Relaxed structures from a DFT study of the etch step (*NH)(*O)Si(OH)2 + H2O(g) → (*NH)Si(OH)3 + *OH (H2O breaking the Si-O back bond; once the site has reacted with 1 H2O) on amorphous Si2N2O with 1.7 NH2, 3.4 OH and 3.4 NH per nm²

They can include metastable forms, forms that only their symmetry keeps from distorting, and reference structures, such as a clean host or a free molecule. Many lattices were held, and may come from another functional. Learned potentials proposed many of the starting structures, and made any amorphous part.

A slab (28 H, 38 N, 20 O and 35 Si atoms), relaxed in r2SCAN+rVV10 with the first 43 atoms held:
121
Lattice="10.922 0 0 0.0679 10.7905 0 0 0 25" pbc="T T F"
H 0.708 9.594 6
H 10.115 7.177 6.79
N 0.896 10.101 6.853
H 7.609 5.787 6.981
H 4.85 7.588 7.139
H 3.106 3.447 7.18
H 0.412 4.178 7.151
H 6.426 8.573 7.28
H 3.903 5.499 7.486
H 7.761 3.693 7.649
O 9.733 1.228 7.785
H 4.053 0.94 7.923
N 7.094 8.241 7.956
Si 10.594 10.637 7.956
N 2.712 3.195 8.079
Si 4.576 6.609 8.206
Si 7.427 6.565 8.23
Si 10.137 7.73 8.165
N 9.49 9.339 8.226
N 7.232 0.273 8.261
Si 1.631 9.395 8.302
H 3.095 9.39 8.338
N 7.762 3.069 8.437
Si 1.142 3.917 8.402
H 6.286 0.528 8.525
Si 8.35 1.501 8.583
N 0.922 7.84 8.628
Si 3.59 1.934 8.909
Si 7.85 9.495 8.861
N 6.018 6.035 9.082
N 8.939 6.819 9.06
N 0.775 10.541 9.269
N 3.588 7.161 9.469
O 0.424 2.97 9.571
N 1.164 5.246 9.554
Si 1.85 6.815 9.665
O 4.874 2.335 9.835
O 2.588 1.441 10.069
Si 8.107 3.356 10.133
N 8.503 1.684 10.305
N 9.365 4.446 10.44
Si 9.002 6.091 10.548
Si 0.161 4.258 10.594
Si 1.462 0.435 10.614
N 7.664 9.656 10.608
Si 6.164 5.461 10.723
N 6.685 3.827 10.952
Si 3.832 7.197 11.177
Si 7.779 0.534 11.255
Si 5.579 2.546 11.282
O 10.33 6.617 11.293
N 2.106 7.25 11.347
O 2.446 10.014 11.269
N 7.512 6.322 11.368
O 4.792 5.896 11.51
N 0.465 1.03 11.916
N 6.277 1.094 11.953
O 4.401 8.372 12.15
Si 1.796 8.767 12.078
N 0.131 9.092 12.114
O 4.601 3.283 12.3
N 0.39 4.013 12.336
Si 7.969 9.218 12.315
N 8.813 10.73 12.532
Si 10.415 7.618 12.583
Si 10.477 10.611 12.706
Si 0.834 2.43 12.895
Si 7.969 6.426 13.014
N 8.811 7.915 12.979
Si 5.915 0.2 13.444
N 2.442 2.312 13.393
H 4.139 5.492 13.357
N 6.631 9.358 13.397
Si 3.721 3.404 13.636
Si 10.686 5.038 13.735
N 8.924 5.169 13.722
N 0.355 6.688 13.714
N 2.314 8.638 13.722
Si 3.971 9.005 13.657
N 4.295 10.71 13.76
O 3.531 4.99 13.926
N 6.807 6.465 14.249
O 10.887 2.128 14.268
O 10.696 10.468 14.344
Si 3.237 1.171 14.452
O 6.594 1.017 14.696
O 6.765 3.687 14.736
Si 6.464 8.121 14.671
Si 1.387 7.594 14.775
N 4.354 2.448 14.925
Si 7.649 5.039 14.943
N 4.782 8.232 14.954
Si 0.338 0.879 15.246
N 0.377 4.485 15.226
H 4.324 7.373 15.253
Si 5.998 2.39 15.375
H 10.834 9.12 15.39
N 2.017 0.635 15.519
H 2.764 5.857 15.608
H 10.841 3.719 15.689
O 0.453 8.442 15.833
H 0.594 5.225 15.883
N 2.326 6.725 15.897
O 7.407 8.495 15.955
H 7.624 9.429 16.045
H 2.295 10.633 16.13
O 10.438 0.955 16.646
N 8.107 5.115 16.558
H 3.965 8.929 16.642
H 8.498 5.957 16.952
N 6.216 2.375 17.065
H 7.578 4.57 17.226
O 3.228 8.919 17.283
H 0.04 1.087 17.44
H 6.998 1.878 17.465
Si 2.619 7.397 17.452
H 5.398 2.288 17.649
H 0.58 7.959 17.924
O 3.686 6.369 18.139
O 1.297 7.514 18.394
H 3.977 6.574 19.029

A slab (28 H, 38 N, 20 O and 35 Si atoms), relaxed in r2SCAN+rVV10 with the first 43 atoms held:
121
Lattice="10.922 0 0 0.0679 10.7905 0 0 0 25" pbc="T T F"
H 0.708 9.594 6
H 10.115 7.177 6.79
N 0.896 10.101 6.853
H 7.609 5.787 6.981
H 4.85 7.588 7.139
H 3.106 3.447 7.18
H 0.412 4.178 7.151
H 6.426 8.573 7.28
H 3.903 5.499 7.486
H 7.761 3.693 7.649
O 9.733 1.228 7.785
H 4.053 0.94 7.923
N 7.094 8.241 7.956
Si 10.594 10.637 7.956
N 2.712 3.195 8.079
Si 4.576 6.609 8.206
Si 7.427 6.565 8.23
Si 10.137 7.73 8.165
N 9.49 9.339 8.226
N 7.232 0.273 8.261
Si 1.631 9.395 8.302
H 3.095 9.39 8.338
N 7.762 3.069 8.437
Si 1.142 3.917 8.402
H 6.286 0.528 8.525
Si 8.35 1.501 8.583
N 0.922 7.84 8.628
Si 3.59 1.934 8.909
Si 7.85 9.495 8.861
N 6.018 6.035 9.082
N 8.939 6.819 9.06
N 0.775 10.541 9.269
N 3.588 7.161 9.469
O 0.424 2.97 9.571
N 1.164 5.246 9.554
Si 1.85 6.815 9.665
O 4.874 2.335 9.835
O 2.588 1.441 10.069
Si 8.107 3.356 10.133
N 8.503 1.684 10.305
N 9.365 4.446 10.44
Si 9.002 6.091 10.548
Si 0.161 4.258 10.594
Si 1.463 0.431 10.616
N 7.666 9.659 10.611
Si 6.166 5.46 10.718
N 6.686 3.827 10.951
Si 3.832 7.207 11.178
Si 7.79 0.533 11.258
Si 5.596 2.532 11.268
O 10.323 6.608 11.314
O 2.44 10.007 11.272
N 7.506 6.327 11.361
N 2.106 7.244 11.35
O 4.79 5.895 11.504
N 0.455 1.02 11.914
N 6.293 1.097 11.955
Si 1.789 8.758 12.085
N 0.126 9.081 12.096
O 4.403 8.373 12.157
O 4.595 3.24 12.272
N 0.364 4.013 12.347
Si 7.956 9.227 12.324
N 8.814 10.731 12.541
Si 10.402 7.622 12.599
Si 10.477 10.592 12.709
Si 0.802 2.422 12.892
Si 7.945 6.442 13.011
N 8.795 7.923 12.978
H 4.174 5.444 13.161
Si 5.899 0.215 13.443
N 2.411 2.324 13.385
N 6.618 9.378 13.406
Si 3.703 3.395 13.583
Si 10.644 5.048 13.741
N 8.882 5.176 13.717
N 2.313 8.631 13.726
Si 3.968 9.025 13.663
N 4.271 10.745 13.716
O 3.553 4.996 13.768
N 0.32 6.707 13.757
N 6.784 6.499 14.248
O 10.868 2.089 14.268
O 10.707 10.405 14.341
Si 3.217 1.184 14.433
O 6.542 1.038 14.716
Si 6.438 8.15 14.692
O 6.688 3.745 14.76
Si 1.432 7.565 14.804
N 4.311 2.489 14.921
Si 7.599 5.084 14.95
H 2.965 5.93 15.033
N 4.779 8.323 14.983
Si 0.316 0.828 15.236
N 0.291 4.468 15.243
Si 5.968 2.419 15.383
N 2.006 0.629 15.504
H 4.236 7.628 15.492
H 10.797 3.623 15.6
H 10.846 8.941 15.639
N 2.489 6.565 15.685
H 0.275 5.177 15.968
O 0.635 8.381 15.978
O 7.424 8.487 15.959
H 2.275 10.576 16.036
H 7.628 9.421 16.075
H 3.417 3.966 16.516
O 10.422 0.889 16.637
N 7.978 5.223 16.58
H 8.533 5.982 16.945
N 6.274 2.363 17.057
H 7.95 4.407 17.175
O 3.542 4.612 17.225
Si 2.623 5.968 17.272
H 10.922 1.132 17.42
H 6.403 1.463 17.495
H 5.721 2.971 17.649
O 1.129 5.732 17.903
O 3.355 6.977 18.333
H 4.31 7.051 18.272
H 1.018 6.024 18.81

A slab (28 H, 38 N, 20 O and 35 Si atoms), relaxed in r2SCAN+rVV10 with the first 43 atoms held:
121
Lattice="10.922 0 0 0.0679 10.7905 0 0 0 25" pbc="T T F"
H 0.708 9.594 6
H 10.115 7.177 6.79
N 0.896 10.101 6.853
H 7.608 5.787 6.981
H 4.85 7.588 7.139
H 3.106 3.447 7.18
H 0.412 4.178 7.15
H 6.426 8.573 7.28
H 3.903 5.499 7.486
H 7.761 3.693 7.649
O 9.733 1.228 7.785
H 4.053 0.94 7.923
N 7.094 8.241 7.956
Si 10.594 10.637 7.956
N 2.712 3.195 8.079
Si 4.576 6.609 8.206
Si 7.427 6.565 8.23
Si 10.137 7.73 8.165
N 9.49 9.339 8.226
N 7.232 0.273 8.261
Si 1.631 9.395 8.302
H 3.095 9.39 8.338
N 7.762 3.068 8.436
Si 1.142 3.917 8.402
H 6.286 0.528 8.525
Si 8.35 1.5 8.583
N 0.922 7.84 8.628
Si 3.59 1.934 8.909
Si 7.85 9.495 8.861
N 6.018 6.035 9.082
N 8.939 6.819 9.06
N 0.775 10.541 9.269
N 3.588 7.161 9.469
O 0.424 2.97 9.571
N 1.164 5.246 9.554
Si 1.85 6.815 9.665
O 4.874 2.335 9.835
O 2.588 1.441 10.069
Si 8.107 3.356 10.133
N 8.503 1.684 10.304
N 9.365 4.446 10.44
Si 9.002 6.091 10.548
Si 0.161 4.258 10.594
Si 1.464 0.43 10.615
N 7.665 9.66 10.61
Si 6.164 5.459 10.718
N 6.687 3.828 10.952
Si 3.832 7.199 11.179
Si 7.786 0.534 11.258
Si 5.589 2.538 11.274
O 10.327 6.609 11.307
O 2.442 10.006 11.267
N 7.506 6.329 11.357
N 2.105 7.243 11.35
O 4.791 5.893 11.505
N 0.463 1.021 11.919
N 6.287 1.097 11.955
Si 1.794 8.759 12.081
N 0.129 9.084 12.107
O 4.399 8.366 12.161
O 4.588 3.265 12.268
N 0.373 4.014 12.348
Si 7.956 9.223 12.322
N 8.813 10.73 12.54
Si 10.403 7.62 12.594
Si 10.476 10.597 12.712
Si 0.819 2.424 12.891
Si 7.944 6.441 13.006
N 8.798 7.921 12.977
H 4.193 5.473 13.255
Si 5.903 0.203 13.442
N 2.423 2.339 13.395
N 6.614 9.36 13.4
Si 3.724 3.406 13.606
Si 10.643 5.045 13.727
N 8.888 5.177 13.702
N 0.326 6.698 13.747
N 2.314 8.634 13.724
Si 3.974 9.017 13.667
N 4.273 10.736 13.711
O 3.571 5.003 13.84
N 6.781 6.477 14.239
O 10.88 2.103 14.266
O 10.704 10.424 14.349
Si 3.233 1.185 14.428
O 6.575 1.012 14.707
O 6.733 3.697 14.715
Si 6.439 8.129 14.693
Si 1.432 7.569 14.783
N 4.346 2.461 14.899
Si 7.609 5.053 14.929
N 4.785 8.317 14.986
Si 0.326 0.847 15.239
H 2.999 5.972 15.185
N 0.217 4.468 15.278
Si 5.985 2.394 15.366
N 2.015 0.641 15.501
H 10.836 9.003 15.529
H 10.62 3.652 15.574
H 4.248 7.695 15.586
N 2.453 6.628 15.754
O 0.569 8.403 15.921
O 7.442 8.448 15.949
H 10.941 5.198 15.963
H 2.291 10.611 16.064
H 7.55 9.383 16.153
N 8.061 5.129 16.544
O 10.434 0.916 16.643
H 1.881 3.995 16.618
H 8.398 5.975 16.978
N 6.221 2.367 17.052
H 7.649 4.473 17.194
O 2.385 4.396 17.346
Si 2.189 6.017 17.33
H 10.928 1.2 17.415
H 0.366 7.232 17.45
H 6.8 1.659 17.475
H 5.441 2.609 17.646
O 0.666 6.384 17.817
O 3.32 6.665 18.316
H 3.247 6.465 19.251
